crystal & space group & system & method & remark & result \\
\hline
KZrSe2F & P21/m & - & GGA-PBEsol & - & volume 24.8 Å³/atom \\
SrAu11Cu & P-1 & neutral V_Au center (next to 10 Au), supercell of 26 atoms & GGA-PBEsol & - & density of states within about 0.4 eV of the Fermi level 0.277 states/eV per atom \\
ZnGa8Al2 & Cmmm & Pb_Al center, 1 in every 6 substituted & r²SCAN+rVV10 & doubtful: the cells may differ in a second way, such as a distortion that only some of them made, so their differences needn't come from the stated change & density of states within about 0.4 eV of the Fermi level 0.337 states/eV per atom \\
Y3PdAg2 & P-3m1 & - & GGA-PBEsol & - & formation energy -0.51 eV/atom \\
Ti2NbSb & P4/mmm & (110) surface, 4.9 Å film & r²SCAN+SOC & - & work function 4.29 eV \\
Mg2Sc2Ir4B & I4/mmm & Al_Mg center, 1 in every 8 substituted & r²SCAN & - & substitution energy -0.75 eV \\
Al7P6As & Imm2 & Mg_Al center (site 1 of 4), 1 in every 14 substituted & HSE & - & calculated gap between filled and empty levels 0.000 eV \\
PbO2 (lead(IV) oxide) & C2/m & - & HISS & - & calculated smallest direct gap 1.512 eV \\
Pt3Cu & Cmmm & - & r²SCAN+D3(BJ)-ATM & - & density of states within about 0.4 eV of the Fermi level 0.879 states/eV per atom \\
Ir4Co5 & I4/mmm & - & LDA & - & density of states within about 0.2 eV of the Fermi level 1.548 states/eV per atom; spin polarisation near the Fermi level -0.53 %; largest spin moment on one atom 1.121 μB \\
In2Ga2As3Sb (0 1 0) surface & Cm & 6.3 Å thick & HSEsol & - & calculated band gap 0.77 eV \\
CaZnSi & P63/mmc & Cu_Zn center, 1 in every 8 substituted & LDA & - & density of states within about 0.4 eV of the Fermi level 0.249 states/eV per atom \\
TiTa2WN4 & P3m1 & (11-20) surface, 5.8 Å film & r²SCAN+D3(BJ)+SOC & - & calculated band gap 0.00 eV \\
BaSr2CaZr2Ti2O12 & R3m & - & GGA-PBEsol & - & formation energy -3.30 eV/atom \\
La2Ru2SnSi & P4mm & - & GGA-PBEsol & - & elastic constant C33 99.88 GPa; elastic constant C44 15.49 GPa; Poisson's ratio (Hill average) 0.307; longitudinal speed of sound in a polycrystal 3.984 km/s; transverse speed of sound in a polycrystal 2.101 km/s; elastic Debye temperature 247.7 K \\
Na2TaBiO6 & R3 & Cd_Na center (site 2 of 2), 1 in every 8 substituted & GGA-PBEsol & - & calculated widest gap near the Fermi level 1.435 eV; calculated gap between filled and empty levels 0.000 eV \\
RhIn4 & P4/mmm & (001) surface, 12.0 Å film & WC & doubtful: it includes the strain energy of another functional's geometry & surface energy 0.64 J/m2 \\
CoAsO4 & C2/m & sheet, 2 layers & sX-LDA & - & electron affinity 5.06 eV \\
MnZnFe4O8 & F-43m & neutral V_Fe center, 28-site supercell, all Δμ = 0 relative to the elemental phases & r²SCAN & doubtful & formation energy 3.98 eV \\
ZrMoZn4 & F-43m & Mn_Mo center, 1 in every 4 substituted & r²SCAN & - & density of states within about 0.4 eV of the Fermi level 0.475 states/eV per atom; spin polarisation near the Fermi level -17.39 %; largest spin moment on one atom 4.094 μB \\
NbCo4Cu & F-43m & Zn_Co center, 1 in every 16 substituted & r²SCAN & - & density of states within about 0.4 eV of the Fermi level 0.869 states/eV per atom; spin polarisation near the Fermi level -41.60 %; largest spin moment on one atom 1.727 μB \\
Ni2PtF8 (0 0 1) surface & C2/m & 8.3 Å thick & LDA+U & not the ground state & electron affinity 5.66 eV \\
AuAgF6 & P312 & Cl_F center, 1 in every 18 substituted & HSE & - & lattice constant a 5.479 Å; lattice constant c 5.208 Å; mean distance from the doped site to its nearest neighbour 2.259 Å; change in volume per atom 2.998 % \\
CaFeIrP2 & I-4m2 & Sb_P center, 1 in every 10 substituted & r²SCAN & doubtful: the cells may differ in a second way, such as a distortion that only some of them made, so their differences needn't come from the stated change & lattice constant a 3.894 Å; lattice constant c 11.03 Å; mean distance from the doped site to its 5 nearest neighbours 2.628 Å; change in volume per atom 10.88 % \\